Calculated properties

aqueous wet-etch step breaking the Sb-O bond of Sb(OH)2-OSb(OH)2 with H3PO4 (cluster model of the native oxide of an III-V compound of Sb), 3 additional explicit H₂O, etchant at 1 mol L⁻¹, associative reaction path; r2SCAN-D4/SMD//B3LYP-D4 (remark: this method missed its lab check); effective activation Gibbs energy at 25 °C (maximum rise above the lowest preceding minimum, reactants included): 18.7 kJ mol⁻¹; common logarithm of the transition-state theory (TST) rate per bond per second in 1 molar etchant at 25 °C: 9.5
aqueous H2O2 with HF oxidizing the Si-Si bond of the Si native-oxide model cluster SiH(OSiH3)(SiH3)-SiH3, 3 extra waters included explicitly, relative to the preassociated etchant at 1 M, multistep oxidation path; PBE0-D3(BJ)/SMD//B3LYP-D4 (remark: this method missed its lab check); effective activation Gibbs energy at 25 °C (maximum rise above the lowest preceding minimum, reactants included): 93.8 kJ mol⁻¹; log₁₀(k_TST/s⁻¹) per bond (25 °C, [preassociated etchant] = 1 M): -3.6